Computed values

Calculations on an unsaturated bond on a Si atom bonded to three other Si atoms, close to the interface of Al2O3 on Si(001) (0.9 Å into the Si from interface 1, the upper (001) face of Si against Al2O3, total charge 0, reaction: Si• + HF → Si-F + H) with HSE06 (remark: one path at one site in one model; not checked against measurements) yield a reaction energy from separated reactants to separated products of 0.69 eV.

Calculations on a pair made of substitutional beryllium and substitutional arsenic (BeC–AsC) in cubic diamond (C) (in its lowest form at each charge) with r2SCAN yield a transition level above valence band (+1/0) of 1.08 eV, a pressure coefficient of the transition level's height above the valence band (+1/0) of 11 meV/GPa and a pressure coefficient of the transition level's depth below the conduction band (+1/0) of -6 meV/GPa.

With LAK on r²SCAN geometries, we obtain for Ge-doped BP (F-43m, 3.12% of B sites substituted, 1.3×10²¹ cm⁻³) (periodic array of neutral dopants, at the undoped r2SCAN lattice, no spin-orbit coupling) (remark: not checked against measurements) a Fermi level above the conduction band edge (undoped host with as many electrons in rigid bands) of 0.296 eV and a density of states at the Fermi level (undoped host with as many electrons in rigid bands) of 6.9e+21 per eV per cm³.

With RPBE//r²SCAN+rVV10, we obtain for the reaction O(g) → O(surface) on O/H-Ge(110) (one H atop every surface Ge, 0.7 O per nm²) (1.36 nm² cell) (remark: r2SCAN+rVV10 missed its lab check on metals) a mean reaction energy (from zero up to this coverage) of -5.16 eV.

With r²SCAN+rVV10, we obtain for the band of the umbrella of CH3 bonded to N (mixed with the antisymmetric deformation of CH3 bonded to Si; 2 modes per cell) at the reacting site after the step SiMe3(NMe2) → SiMe3* + NMe2* on adsorbate-free MgO(100) (1.4 nm² cell) (remark: not checked against measurements; the product may have lower forms) an infrared intensity (per cell, field normal to the surface) of 4.5 km/mol.

Calculations on a ruthenium substitutional on silicon (RuSi) in zircon-type HfSiO4 with r2SCAN yield a Bader charge of the Ru atom (defect charge +3) of 2.29 e, a Bader charge of the Ru atom (defect charge +2) of 2.17 e, a Bader charge of the Ru atom (defect charge -1) of 1.43 e, a Bader charge of the Ru atom (defect charge -3) of 0.76 e and a Bader charge of the Ru atom (defect charge -4) of 0.15 e.

With a mean-field microkinetic model on rev-vdW-DF2 (worse than guessing on published processes), we obtain for thermal ALD of Ni2Si on Ni-terminated δ-Ni2Si(100) (axes b < a < c) from Ni(Me-amd)2, then SiH3CH3 (doses: 10 Pa for 2 s then 100 Pa for 10 s, with 5 s purges, Me-amd: N,N'-dimethylacetamidinate) (remark: this model missed its lab check; growth from the precursor alone may be false; the precursor already loosens a ligand as it lands; the model has no sink for the precursor's carbon, so any that stays limits growth; saturation is unsure, as dense layers rebuild the surface; by-products leave only because the model's crowding weakens their binding; unlimited, CVD-like growth from an endless supply of gas, with solid C favoured) a net Ni growth per cycle (100 °C) of 620 atoms/nm² and a net Si growth per cycle (100 °C) of 240 atoms/nm².

With rev-vdW-DF2, we obtain for the band of the bend of OH bonded to Si (mixed with the motion of the slab's own bonds; Si-O stretch of OH bonded to Si; the lower in wavenumber of 2 such; 2 modes per cell) at the reacting site before the step O-HfCl3* + HCOOH → O-HfCl2(O2CH)* + HCl (earlier: HfCl4 binds at O-H and loses Cl as HCl) on hydroxylated α-cristobalite SiO2(101) (single silanols, 4.9 OH/nm²) (1.6 nm² cell) (remark: such values missed their lab check in r2SCAN+rVV10; less sure, as it couples to atoms that were held) a harmonic wavenumber (intensity-weighted mean) of 847 cm-1.

With r²SCAN ΔSCF on r²SCAN+rVV10 geometries, we obtain for a Ga atom (bonded to 3 C, and to N of the surface) of intact adsorbed GaEt3 on Si(100)-(2×1), with one NH2 and one H on each dimer, and every NH2 on the same side of the row (coverage 0.85 per nm²) (remark: its lab check passed, but had no case like this; its calibration, in a metal, may not carry over) a core-level Ga 2p3/2 binding energy (from the vacuum level of the adsorbate-free surface, calibrated to one measured line) of 1120.00 eV.

Calculations on the aqueous cleavage of the Ta-O bond of TaO(OH)2-OTaO(OH)2 (a cluster model of Ta2O5) by F⁻ (6 further explicit waters, etchant at 1 mol/L, a path on which the metal first binds the new group) with ωB97M-V/C-PCM//B3LYP-D4 (remark: this method missed its lab check; the change with temperature is unreliable; the metal has fewer neighbors than in many solids, so may react far more easily than its film; the metal may hold too few waters; ωB97M-V's barriers on metals are below measured ones; forms with a further bridge, which can be much lower, were left out) yield a log10 of the Eyring rate per bond in s⁻¹ (80 °C, 1 mol/L of etchant) of 2.9.

Calculations on a pair made of a phosphorus-on-indium antisite and a carbon substitutional on phosphorus (PIn–CP) in zinc-blende InP (in its lowest form at each charge) with r2SCAN yield a lowest principal value of the elastic dipole (positive if it expands the crystal) (charge -1, Fermi level at the valence band top) of -11.8 eV, a middle principal value of the elastic dipole (positive if it expands the crystal) (charge -1, Fermi level at the valence band top) of -11.5 eV and a highest principal value of the elastic dipole (positive if it expands the crystal) (charge -1, Fermi level at the valence band top) of -11.5 eV.

Calculations on Al(N(CH3)2)3 adsorbed on Al/Ru-terminated RuAl(110) with rev-vdW-DF2 yield a C-H bond length within the adsorbate of 1.17 Å.

With HSE06, we obtain for a pair made of the oxygen vacancy and a carbon substitutional on oxygen (VO–CO) in monoclinic HfO2 (on the O site with 3 Hf neighbours at a mean 2.08 Å and the O site with 3 Hf neighbours at a mean 2.08 Å, net spin 1 μB at charge +3 and 0 μB at charge +2, in a metastable form at charge +2) (remark: it has rearranged away from the named sites; one charge is never the lowest (negative U); the host also self-traps holes; such energies were too low in their lab check) a vertical emission energy if radiative (hole capture at charge +2) of 1.58 eV and a vertical photoionization energy (hole release from charge +3) of 3.96 eV.

Calculations on an arsenic substitutional on aluminum (AsAl) in wurtzite AlN (net spin 1 μB at charge -1 and 0 μB at charge -2) with HISS (remark: one charge is never the lowest (negative U); such values missed their lab check) yield a relaxation energy (charge -1, from the geometry of charge -2) of 0.99 eV, a Huang Rhys factor (charge -1, from the geometry of charge -2) of 19, an effective phonon energy (charge -1, along the -1/-2 configuration coordinate) of 46 meV, a relaxation energy (charge -2, from the geometry of charge -1) of 1.08 eV, a Huang Rhys factor (charge -2, from the geometry of charge -1) of 21 and an effective phonon energy (charge -2, along the -1/-2 configuration coordinate) of 46 meV.

Calculations on an added F atom (bonded to 1 Ga at 1.92 Å and 1 Al at 1.97 Å with an angle of 92°; 0.2 Å into the amorphous Al2O3 from the interface at the Ga face (0001) of GaN) at an N vacancy with added 2 F (charge +1; 1.1 Å into the GaN from the interface at the Ga face (0001) of GaN) in a stack of Al2O3/GaN(0001) interface with HSE06 ΔSCF (remark: atoms' shifts narrowly missed their lab check; one small model of the interface; the glass has partly ordered; includes a wider rearrangement of the stack) yield a core-level F 1s binding energy (from the valence band maximum of GaN, calibrated to one measured line) of 684.10 eV.

With transition-state theory on PBEsol, we obtain for a lone Ir adatom on stepped Pd(111) at the B step (triangular microfacet) (remark: the same calculation in r2SCAN+rVV10 missed its lab check on barriers; the adatom is metastable, as it's lower once it enters or rearranges the surface) a rate per path of descending the step by a hop (25 °C) of 0.022 s⁻¹, a rate per path of descending the step by a hop (100 °C) of 14 s⁻¹, a rate per path of descending the step by a hop (250 °C) of 22000 s⁻¹ and a rate per path of descending the step by a hop (400 °C) of 1.3e+06 s⁻¹.

Calculations on bromine in an interstitial position (Br(i)) in cubic Ni3Si (space group Pm-3m, #221) (most stable site, Br takes a site of Si and pushes that atom out, Br next to 10 Ni, one Si atom moved from its own site to a site of Ni, host Ni displaced off the lattice sites) with r2SCAN yield a vibrational energy ħω of Br in the fixed host (lowest of three modes) of 19 meV, a vibrational energy ħω of Br in the fixed host (middle of three modes) of 21 meV and a vibrational energy ħω of Br in the fixed host (highest of three modes) of 30 meV.

With r2SCAN, we obtain for an iron substitutional on aluminum (FeAl) in rhombohedral LaAlO3 (in its lowest form at each charge) (remark: rough, as the host's stress is far from linear; not checked against measurements) a pressure coefficient of the transition level's height above the valence band (0/-1) of 23 meV/GPa and a pressure coefficient of the transition level's depth below the conduction band (0/-1) of -29 meV/GPa.

Calculations on an O atom (bonded to 1 H at 0.97 Å and 2 In at 2.09 to 2.13 Å; bonded to the added H; 0.9 Å into the amorphous InGaZnO4 from the interface) at a Ga vacancy with added 2 H (charge +1; 2.1 Å into the amorphous InGaZnO4 from the interface) in a stack of a-SiO2/a-InGaZnO4 stack with HSE06 ΔSCF (remark: atoms' shifts narrowly missed their lab check; one small model of the interface; includes a wider rearrangement of the stack; an unsure alignment; atoms move off their sites) yield a core-level O 1s binding-energy shift (relative to the same atom without the defect) of 1.68 eV.

With LAK on r²SCAN geometries, we obtain for an O atom (bonded to 3 Ga; 3.12 Å from the defect) at an O vacancy with one H 2.2 Å away (charge -1; as H on metal; the missing O was bonded to 2 Ga and 2 Zn; the metals nearest to the vacant site are Ga at 1.4 Å, Ga at 1.6 Å, Zn at 2.1 Å, Zn at 2.6 Å and Zn at 2.7 Å) in amorphous Ga-Zn oxide (Ga:Zn = 1:1) (remark: such values missed their lab check; a learned potential made the glass; metals trap two of the electrons) a quadrupole coupling C_Q of ¹⁷O of 5.05 MHz.

With RPBE on r²SCAN geometries, we obtain for vacancy-mediated bismuth diffusion in cubic ScAl (space group Pm-3m, #221) (starting from Bi on Sc's site and a vacancy of Sc, whose lowest pair has Bi moved to Al's site) (remark: not checked against measurements; the whole cell distorts, so it may depend on the cell's size; an upper bound; activation energies built on it missed their lab check) a migration barrier (in all three dimensions) of 1.34 eV and a top of the highest hop in which the guest moves (above the lowest guest-vacancy pair) of 1.28 eV.

With r2SCAN, we obtain for a Ga atom (bonded to 5 O; 3.64 Å from the defect) at an O vacancy holding one H (charge -1; as H on metal; the missing O was bonded to 1 In, 2 Ga and 1 Zn; nearest metals Zn at 1.9 Å, Ga at 1.9 Å, In at 2.5 Å, Ga at 2.9 Å and Ga at 3.1 Å) in am-InGaZnO4 (remark: not checked against measurements; a learned potential made the glass; it may ionize in a larger cell; metals trap two of the electrons, and in HSE06 such forms are almost never as stable as charge +1; includes a lasting rearrangement of the glass; without the cell's charged background, about 0.2 eV higher per unit of positive charge; with the core hole its sign may differ) an initial-state Ga 1s binding-energy shift (relative to its element's mean in the defect-free film) of -0.11 eV and an initial-state Ga 1s binding-energy shift (relative to the same atom without the defect) of -0.17 eV.

With r2SCAN, we obtain for vacancy-mediated iridium diffusion in cubic ZrN (space group Fm-3m, #225) (on N's site, paired with a vacancy of N) a Bader charge of Ir (at the transition state) of -2.09 e, a magnetic moment of Ir (at the transition state) of 0 μB, a relaxation volume (at the transition state) of 25.2 Å³ and a shortest Ir-Zr distance (at the transition state) of 2.46 Å.

Calculations on an In atom (with a share of the trapped electrons; neighbours O at 2.07, 2.13 and 2.13 Å; H at 2.34 Å; nearest metal In at 2.97 Å; 1.66 Å from the defect) at an O vacancy with one H 3.6 Å away (charge -1; as H on metal; the missing O was bonded to 3 In and 1 Zn; the metals nearest to the vacant site are In at 1.7 Å, In at 2.0 Å, In at 2.3 Å, In at 3.5 Å and In at 3.9 Å) in a-InGaZnO (In:Ga:Zn = 10:1:1) with r2SCAN (remark: such values missed their lab check, which had only other elements; a learned potential made the glass; it may ionize in a larger cell; metals trap two of the electrons, and in HSE06 such forms are almost never as stable as charge +1; the sign means little, as η is near 1) yield a quadrupole coupling C_Q of ¹¹⁵In of 214 MHz and a field-gradient asymmetry η of 0.86.